Computed values

orthorhombic VNb3O8 (space group Cmmm, no. 65) by LDA+U (remark: not the ground state) -> net magnetic moment μ 0.3 μB per atom
SrTi2Cr2O9 (space group Pmmn) by r2SCAN -> net magnetic moment μ 0.3 μB per atom
cubic EuS (space group Fm-3m, no. 225) by LDA -> net magnetic moment μ 3.4 μB per atom [expt.: saturation moment per atom 3.48 μB (NaCl type)]
hexagonal MnAs (space group P6_3/mmc, no. 194), initial symmetry P63/mmc by PBE -> net magnetic moment μ 1.2 μB per atom [expt.: saturation moment per atom 1.7 μB (NiAs type, extrapolated to 0 K, magnetization)]
orthorhombic Co4WTi (space group Pmma, no. 51) by r2SCAN -> net magnetic moment μ 1.0 μB per atom
Co2Cu (space group I4/mmm) by r2SCAN -> net magnetic moment μ 1.2 μB per atom
NdZn2Si2 (space group I4/mmm), at 8 GPa by r2SCAN -> net magnetic moment μ 0.7 μB per atom
CoZnO2 (space group P3m1) by PBEsol (remark: not the ground state) -> net magnetic moment μ 0.7 μB per atom